Simulation summary

* Cl_ad on free-standing puckered single-layer GeSe: DFT-HSE06 (remark: not checked against measurements) formation energy when neutral (from Cl2 gas) -0.66 eV
* Ge monovacancy near the interface between HfO₂ and Ge(001), 0.5 Å into the Ge from interface 1, the upper (001) face of Ge against HfO2, at a site bonded to 2 Ge + 2 O: HISS (remark: one site in one model; one charge is only metastable; includes a wider rearrangement of the stack; not converged with the cell's size; the same calculation in HSE06 missed its lab check) transition level above valence band of Ge (-1/-2) 1.88 eV, transition level above valence band of Ge (-1/-4) 1.42 eV, transition level above valence band of Ge (-2/-3) 1.09 eV, transition level above valence band of Ge (-3/-4) 1.29 eV
* monoclinic HfO2 (P21/c), Nb on Hf's site next to Sn on Hf's site, charge -2, spin 1/2, about C1 symmetry, nucleus: Nb with 7 O at 1.95 to 2.28 Å, part of the defect and with the most spin: r²SCAN on HSE06 geometries (remark: not checked against measurements) quadrupole coupling eQVzz/h of ⁹³Nb -97.8 MHz
* arsenic dangling bond with three Ga neighbours plus an added F atom, near the interface of a HfO₂ on GaAs(110) stack, 0.9 Å into the GaAs from interface 1, the upper (110) face of GaAs against HfO2: HISS (remark: one site in one model; the site was built around H, so may be tight; a lower structure may be missing; the passivant doesn't stay bonded at the defect; the defect moves or rebonds away from this site; not checked against measurements) passivation reaction energy (negative if exothermic) exchanging atoms with F2 molecules (Fermi level at mid-gap of GaAs) -4.16 eV, passivation reaction energy (negative if exothermic) from HF, releasing 1/2 H2 (Fermi level at mid-gap of GaAs) -1.12 eV
* interstitial hydrogen in amorphous gallium zinc oxide (Ga:Zn = 1:2), 156-atom sample no. 6: DFT-HSE06 (remark: a learned potential made the glass; the activation energy is too high, to judge by measurements) long-range migration barrier from the deepest site (charge +1) 1.19 eV
* cubic O₃Y₂ (Ia3̄), substitutional bismuth on the yttrium site, charge +1, spin 1/2, on the Y site with 6 O at a mean 2.28 Å, about S6 symmetry, nucleus: Y with 6 O at 2.24 to 2.33 Å, 4.03 Å from the atom with the most spin, mean of 6 alike: DD-PBE0 on HSE06 geometries (remark: this charge is never the stable one) net spin on the atom (in its Voronoi cell) 0.002 electrons
* Langmuir–Hinshelwood step Ru(OH)* + H* → Ru* + H₂O* on the Al/Ru-terminated (110) face of RuAl: RPBE//rev-vdW-DF2 (remark: the saddle is only one stage's, and another may be higher; DFT didn't follow the whole path) activation barrier from the separately adsorbed reactants 1.49 eV
* uncovered (110) face of tungsten, N atom (in H3N2; bonded to H and N, and to 2 W of the surface) of the adsorbed product of the step N2H4 → NHNH2* + H* (N2H4 dissociates at a bond to H), coverage 0.88 per nm²: r²SCAN+rVV10 (remark: the product may have lower forms) bond length N-H 1.02 Å, bond length N-N 1.46 Å, shortest bond length N-W (to the surface) 2.13 Å, longest bond length N-W (to the surface) 2.22 Å, height above the adsorbate-free surface's top heavy atom 1.7 Å
* amorphous InZnO_x (In/Zn = 1/2), Zn atom (neighbours O at 1.95, 1.98 and 2.04 Å; H at 1.67 Å; nearest metal Zn at 2.71 Å; 1.67 Å from the defect) at an O vacancy holding one H (charge -1; as H on metal; the missing O was bonded to 4 Zn; nearest metals Zn at 1.6 Å, Zn at 1.6 Å, Zn at 1.8 Å, Zn at 2.1 Å and Zn at 3.3 Å): LAK ΔSCF on r²SCAN geometries (remark: not checked against measurements; a learned potential made the glass; it may ionize in a larger cell; metals trap two of the electrons, and in HSE06 such forms are almost never as stable as charge +1; without the cell's charged background, about 0.2 eV higher per unit of positive charge) core-level Zn 2p binding-energy shift (relative to its element's mean in the defect-free film) 0.02 eV
* aqueous reaction of water with the TiO₂ model cluster Ti(OH)₃-OTi(OH)₃ that breaks the Ti–O bond, no further explicit waters, etchant at 1 mol/L, hydrolysis: PBE0-D3(BJ)/SMD//B3LYP-D4 (remark: this method missed its lab check; the change with temperature is unreliable; the metal has fewer neighbors than in many solids, so may react far more easily than its film; the metal may hold too few waters; ωB97M-V's barriers on metals are below measured ones; forms with a further bridge, which can be much lower, were left out) log10 of the Eyring rate per bond in s⁻¹ (80 °C, in pure water) 5.0, log10 of the Eyring rate per bond in s⁻¹ (160 °C, in pure water) 5.5
* amorphous In-Ga-Zn oxide (In:Ga:Zn = 2:3:1), O atom (bonded to 1 Ga and 2 Zn; 2.44 Å from the defect) at interstitial H (charge -1; as a hydroxyl; nearest metals Zn at 2.4 Å, Zn at 2.5 Å, In at 2.6 Å, Ga at 2.9 Å and Ga at 3.3 Å): DFT-r2SCAN (remark: not checked against measurements; a learned potential made the glass; metals trap two of the electrons, and in HSE06 such forms are almost never as stable as charge +1; includes a lasting rearrangement of the glass; without the cell's charged background, about 0.2 eV higher per unit of positive charge; with the core hole its sign may differ) initial-state O 1s binding-energy shift (relative to its element's mean in the defect-free film) -0.88 eV, initial-state O 1s binding-energy shift (relative to the same atom without the defect) -0.40 eV
* GaAs (001) (clean, c(4x4) alpha phase), reaction In(CH3)3(g) → In(CH3)2* + CH3* (dissociative adsorption; In(CH3)2 goes to the As atom and CH3 to the Ga atom) at the two atoms of one dimer (bare Ga and bare As), the dimer is the middle one of its block, 1.28 nm² cell: r²SCAN+rVV10 zero-point correction to the adsorption energy before reaction 0.02 eV
* clean Cu(100) single-crystal surface, ordered monolayer of the phosphonic acid C11H26NO3P (R-PO(OH)2 → RPO3H* + ½ H2, R = 11-aminoundecyl), 3.94 molecules per nm², 1 per cell: rev-vdW-DF2 (remark: not checked against measurements) reaction energy per molecule (from the uncoated surface and the gas, negative if favourable) -2.55 eV, reaction energy per area (from the uncoated surface and the gas, negative if favourable) -10.0 eV/nm², work function of the uncoated surface 4.84 eV
* zincblende Al₀.₆₇Sc₀.₃₃N with 4.17% of the cations replaced by Hf and 4.17% of the anions by C, stress-free, one quasi-random Al30Sc16Hf2C2N46 cell: DFT-PBEsol (remark: the same calculation in HSE06 missed its lab check) calculated band gap (counting any defect levels) 2.05 eV
* diffusion of Zr along the Cu(111)–Ru(0001) coincidence boundary, matched at 13:12 surface cells, rotated by 16.1°, Ru strained by -2.7% and -2.7%: DFT-PBEsol (remark: the same calculation in r2SCAN missed its lab check; an idealized interface) segregation energy from its most stable site in bulk Cu (negative if bound) -1.05 eV
* La,Ta-codoped polar orthorhombic HfO₂ (Pca2₁) with 6.25% La and 6.25% Ta on the cation sites, (001) film at -2% biaxial strain, one quasi-random Hf28La2Ta2O64 cell, uniform polarization reversal with the polar and spacer layers swapping roles: HSE06 on r²SCAN+rVV10 geometries calculated band gap (at the transition state) 5.45 eV
* Mg diffusing along the Σ7 (321) grain boundary with symmetric tilt about [1̄11] in face-centred cubic Al: DFT-r2SCAN (remark: this method missed its lab check; may depend on the cell's width) activation energy in the easiest direction minus the bulk's -0.20 eV, activation energy in the easiest direction minus the bulk's, plus the segregation energy -0.59 eV
* rearranged amorphous InGaZnO₄ with OH, then modified by adding 0.9 HF per nm², recoil ejection of F from the surface, kick along the outward normal to the F atom, which has 1 F-Ga bond to the surface and lies 0.22 Å below the highest atom, 1.16 nm² cell at 0 K, one trajectory after a recoil of 5.699 eV: r²SCAN molecular dynamics (remark: the fragment may still share charge with the slab where its flight was stopped; a learned potential made the glass) gain in potential energy (at 7.27 fs) 0.86 eV, gain in potential energy (at 15.44 fs) 2.01 eV, gain in potential energy (at 24.42 fs) 2.87 eV, gain in potential energy (at 33.42 fs) 3.41 eV, gain in potential energy (at 45.42 fs) 3.73 eV, gain in potential energy (at 57.42 fs) 3.86 eV
* the reaction Ta(CH3)3Cl2* + H* → Ta(CH3)3Cl* + HCl* on Al-terminated Al3Ta(110) precovered with 17.2 H per nm², 1.4 nm² cell: RPBE//rev-vdW-DF2 (remark: the surface itself rearranges; the layer rearranges into a higher form than its reference, and a lower one may exist; the barrier may be too high, as the path starts above the reactants' lowest state; the search may have missed a lower arrangement of the layer; may include a further rebuilding of the surface; the path's real top is probably higher; a lower path may have been missed; only an estimate, as no saddle converged) activation barrier from the separately adsorbed reactants 3.31 eV
* hydroxylated monoclinic ZrO2(-111), with 2.3 terminal OH, 2.3 bridging OH and 2.3 H2O per nm², recoil ejection of H2O from the surface, kick along the outward normal to the group H2O as a whole, which has 1 O-Zr bond to the surface and whose O lies 0.23 Å below the highest atom, 1.33 nm² cell at 0 K: r²SCAN molecular dynamics (remark: not checked against measurements) outward kinetic energy left to the H2O once it has escaped (estimated after a recoil of 2.49 eV) 1.04 eV
* elementary step CH₂CCH* → CH₂CC* + H* on the Al/Cu-terminated θ-CuAl₂(101) surface: rev-vdW-DF2 (remark: this method missed its lab check) activation barrier from the adsorbed reactant 1.54 eV
* Ge(110) with one H on each top Ge atom, etch step Br2(g) → Br (held as an anion, near the surface but with no covalent bond to it) + Br (on the site's own Ge and its neighbour Ge), with the surface's Ge-Ge (the named bond) parted (the first reaction of Br2 near the Ge-Ge chain bond of (*Ge)(*GeH)2GeBr), 1.36 nm² cell: transition-state theory on RPBE//r²SCAN+rVV10 (remark: r2SCAN+rVV10 missed its lab check on barriers; a lower path may exist; another bond may react more easily) log10 of the rate of crossing the barrier in s⁻¹ (from the gas at 1 Torr, per free site, 25 °C) -14.5, log10 of the rate of crossing the barrier in s⁻¹ (from the gas at 1 Torr, per free site, 250 °C) -7.4, log10 of the rate of crossing the barrier in s⁻¹ (from the gas at 1 Torr, per free site, 600 °C) -3.5
* diffusive transport of tungsten along the Σ5[001](310) symmetric tilt GB in molybdenum (bcc): RPBE (remark: the same calculation in r2SCAN missed its lab check) energy of the substitutional W above the most stable state of W there 0.00 eV, energy of the pair of substitutional W and a vacancy on Mo sites above the most stable state of W there 1.84 eV, energy of the W interstitial or interstitialcy above the most stable state of W there 1.97 eV
* gas-phase ligand exchange Cu(hfac)(vtms) + BH3 → CuH(vtms) + BH2OC(CF3)(CHC(CF3)(O)), hfac: hexafluoroacetylacetonate, vtms: vinyltrimethylsilane, SiC5H12: PBE0-D3(BJ)//ωB97X-D3(BJ) (remark: not checked against measurements) transition-state enthalpy at 298 K (relative to the separated reactants, singlet path, step 2 of 2) -64.0 kJ/mol
* Si monovacancy near the SiO₂/Si(001) interface (model 3), 4.9 Å into the Si from interface 1, at a site bonded to 4 Si: TASK (remark: one site in one model; one charge is only metastable; the same calculation in HSE06 missed its lab check) transition level above valence band of Si (+2/+1) -0.42 eV
* gaseous Ga(allyl)Me, name: (allyl)(methyl)gallium: G0W0@ωB97X-D3(BJ)//ωB97X-D3(BJ) (remark: not checked against measurements) binding energy of occupied level 7 (counted from the highest, with levels of like energy grouped) 13.2 eV, binding energy of occupied level 8 (counted from the highest, with levels of like energy grouped) 13.6 eV, binding energy of occupied level 9 (counted from the highest, with levels of like energy grouped) 13.9 eV, binding energy of occupied level 10 (counted from the highest, with levels of like energy grouped) 14.6 eV, binding energy of occupied level 11 (counted from the highest, with levels of like energy grouped) 15.9 eV, binding energy of occupied level 12 (counted from the highest, with levels of like energy grouped) 18.4 eV
* [Cr(NH₂OH)(OH)(H₂O)₄]2+ in water, octahedral, quartet, ligand bound by 1 O on N, protonated at amine N; ligand, in any protonation state: hydroxylamine: B3LYP-D4/C-PCM with no outer waters O-H bond length of the most positive H 0.973 Å, zero-point energy 415.4 kJ/mol, coordination number of Cr 6
* diffusion of the pair of substitutional Zn and a vacancy on Si sites along the coincidence interface of tetragonal MoSi2(110) with Ti-terminated TiN(111), matched at 4:9 surface cells, rotated by 0.1°, TiN strained by 0.9% and 0.6%: DFT-r2SCAN (remark: this method missed its lab check; an idealized interface) migration barrier (along [-111]) 2.00 eV, migration barrier (in the plane, perpendicular to [-111]) 2.00 eV, migration barrier in the easiest direction minus the bulk's 1.36 eV
* gas-phase ion-pair formation e⁻ + Pt(CO)3(SMe2) → Pt(CO)2(SMe2)⁻ + CO⁺ + e⁻: r²SCAN-D4//ωB97X-D3(BJ) (remark: not checked against measurements) thermochemical threshold energy at 0 K 14.04 eV
* amorphous In-Ga-Zn oxide (In:Ga:Zn = 1:1:4), O atom (neighbours Ga at 1.88 Å (which has 4 O), Zn at 2.00 Å (4 O), In at 2.21 Å (6 O), Zn at 2.35 Å (4 O)), defect-free, quenched sample 6, 1 eV broadening, energy scale calibrated to ZnO's measured peak: r²SCAN with half a core hole (remark: such values missed their lab check; a learned potential made the glass) onset of the O K-edge absorption (where the cross-section reaches 0.25 Mb) 532.08 eV, centroid of the O K-edge absorption (over 528 to 548 eV) 538.72 eV, peak energy of the O K-edge absorption (1st of 4 peaks) 534.3 eV, peak energy of the O K-edge absorption (2nd of 4 peaks) 539.8 eV, peak energy of the O K-edge absorption (3rd of 4 peaks) 544.1 eV, peak energy of the O K-edge absorption (4th of 4 peaks) 547.3 eV
* amorphous In-Ga oxide (In:Ga = 2:1), O atom (neighbours Ga at 1.92 Å (which has 5 O), Ga at 1.94 Å (4 O), In at 2.06 Å (5 O)), defect-free, quenched sample 5, 1 eV broadening, energy scale calibrated to ZnO's measured peak: r²SCAN with a full core hole (remark: not checked against measurements; a learned potential made the glass) peak cross-section of the O K-edge absorption (1st of 2 peaks) 1.23 Mb, peak cross-section of the O K-edge absorption (2nd of 2 peaks) 0.88 Mb
* AsB (F4̄3m), Sb solute atom at an B lattice site, coherent TB on (111),, a rotation twin, charge 0, relative to its site in the bulk: r²SCAN (VASP) (remark: not checked against measurements) site energy (1.1 Å from the fault's middle towards the anion face, in hexagonal stacking) -0.009 eV, site energy (1.7 Å from the fault's middle towards the cation face, in cubic stacking) -0.389 eV, site energy (3.8 Å from the fault's middle towards the anion face, in cubic stacking) 0.077 eV, site energy (4.5 Å from the fault's middle towards the cation face, in cubic stacking) 0.020 eV, site energy (6.6 Å from the fault's middle towards the anion face, in cubic stacking) -0.003 eV